[SevenNet-l3i5 (machine-learned potential)] Pb₃ZrTi₂O₉ (space group P4mm, tetragonal), biaxial ε_∥ = +3%, (001) plane: E_strained − E_unstrained = 5.673 meV/atom, mean in-plane stress (negative in compression) = 2.362 GPa
[PBEsol] MnNbSn2 (space group P21): ΔE_f = 0.02 eV atom⁻¹
[LDA] Rb₃Cl₂I (space group P6̄m2, hexagonal): crystallographic density D_x = 3.473 g/cm^3, mean NN distance = 3.271 angstrom, lattice parameter a = 4.509 angstrom, length of lattice vector c = 12.33 angstrom, avg. 1NN shell distance (Rb site) = 3.372 angstrom
[LAK] PtNi3Si4 (space group Pm), +1.5% biaxial strain in the (001) plane: electronic DOS in a window of about ±0.2 eV centered on the Fermi energy = 0.241 states/eV per atom
[r2SCAN] SrCaC2O6 (space group Pmc21), +0.75% biaxial strain in the (001) plane: E_strained − E_unstrained = 0.318 meV/atom, mean in-plane stress (negative in compression) = 0.789 GPa
[HSE06@PBE] MoSTe, free-standing 2D crystal, uniaxial strain ε_xx = -1%, x ∥ shortest lattice vector: theoretical direct band gap = 1.905 eV
[PBEsol] PdNiGe₂ (space group Pmn2₁, orthorhombic), uniaxial [010] strain of +1.2% (remark: doubtful): E_strained − E_unstrained = 0.803 meV/atom
[SevenNet-l3i5 (machine-learned potential)] ordered Hf₀.₂₅Zr₀.₇₅O₂ (space group C2/m, monoclinic): lowest zone-center optical phonon frequency (negative if imaginary) = 93.12 cm-1
[r2SCAN] β-V₂H (space group C2/m, monoclinic): electronic DOS in a window of about ±0.2 eV centered on the Fermi energy = 0.695 states/eV per atom, mean magnitude of the group velocity on the Fermi surface = 3.479 10⁵ m/s
[PET-OMat-S (machine-learned potential)] half-Heusler MnPtSb: ΔE_f = -0.38 eV atom⁻¹
[LDA] HfSiCSn (space group P3m1): electronic DOS g(E_F) = 0.579 states/eV per atom
[PBEsol] Ru₄Ir₃ (space group P3m1, trigonal), uniaxial [112̄0] strain of -1.5%: mean transverse normal strain = 0.363 %
[WC] LaYN2 (space group P4/mmm): volume = 16.5 Å3/atom
[PBE+U] EuZnP (space group P6₃/mmc, hexagonal): net spin moment = 2.36 μ_B/atom
[PBEsol] V2GeSi3 (space group C2) (remark: without LO-TO splitting): highest Γ-point phonon frequency = 441 cm-1
[LAK] Bi₃SbTe₆, free-standing 2D crystal (remark: doubtful): ionization potential = 5.29 eV
[HSEsol] PbTiCl3I3, sheet, -0.8% biaxial strain in its plane: theoretical direct band gap = 2.216 eV
[PBE] Ba₂SrTi₃O₉ (space group Cmmm, orthorhombic): ΔE_f = -3.10 eV atom⁻¹
[PBEsol] Ba2TiSnO6 (space group P4/mmm): volume = 13.3 Å3/atom
[r2SCAN] K₄MnNi₃F₁₂ (space group R3̄m, rhombohedral): net spin moment = 0.05 μ_B/atom
[PBEsol] ordered Ge₀.₁₂₅Si₀.₈₇₅ (space group R3m, rhombohedral), (0001)-plane biaxial strain: -2.25%, cell clamped out of plane: mean NN distance = 2.324 angstrom, shortest Ge–neighbor distance in the first coordination shell = 2.338 angstrom, maximum first-shell bond length around germanium = 2.376 angstrom
[MACE-MPA-0 (machine-learned potential)] AuAg₇InSn (space group Pm, monoclinic): volume = 19.6 Å3/atom
[LDA] rock-salt LiH, +3% [110] uniaxial strain, lateral dimensions fixed: lowest zone-center optical phonon frequency (negative if imaginary) = 603.2 cm-1
[GW (G₀W₀@PBEsol)] WO₃ (space group Pm3̄m, cubic), biaxial ε_∥ = +2%, (001) plane: theoretical direct band gap = 1.990 eV; vs experiment: unstrained WO3 (P21/c): smallest direct gap = 3.5 eV (direct optical gap, photoelectrochemical)
[PET-MAD-S 1.6+D3(BJ) (machine-learned potential)] InGa₃Se₃S (space group P3m1, trigonal): volume = 24.7 Å3/atom
[LDA] MnCoSe (space group F4̄3m, cubic): net spin moment = 1.33 μ_B/atom
[PBE] Li₃Ga (space group Fm3̄m, cubic): elastic stiffness coefficient c44 = 30.44 GPa, Poisson's ratio (Voigt–Reuss–Hill average) = 0.248
[r2SCAN+D3(BJ)] ordered Mg₀.₅Hg₀.₅I₂ (space group P4̄m2, tetragonal): theoretical direct band gap = 2.183 eV
[HSE06] ordered Ge₀.₇₅Si₀.₂₅ (space group P3m1, trigonal): theoretical direct band gap = 0.865 eV
[WC] Ga2AlPAs2 (space group P3m1): ΔE_f = -0.40 eV atom⁻¹
[HSE06] YScGaN₃ (space group P3m1, trigonal), constrained to the YScInN₃ lattice: theoretical band gap = 1.96 eV
[PBE] Ba₂ZrTiO₆ (space group Fm3̄m, cubic) (remark: without LO-TO splitting): highest Γ-point phonon frequency = 749 cm-1